* HfTi2CN2 (P-3m1), (10-10) surface plane, thickness t = 8.0 Å: LDA work function 4.25 eV